Calculated properties

CsAlAs2SeS4 (space group P1), temperature: 300, carriers: electrons, doping: 19 by AMSET in r2SCAN with spin-orbit coupling => n-type carrier mobility at 300 K computed with AMSET 7 cm²/Vs, Seebeck coefficient calculated with AMSET at 300 K and an electron concentration of 10¹⁹ cm⁻³ -357 μV/K, AMSET power factor at 300 K and optimal electron doping 9.0 μW/(cm K²)